Calculated properties

- zincblende gallium bismuthide(1 0 0) (space group F$\bar{4}$3m, No. 216): r2SCAN+rVV10 work function Φ 4.30 eV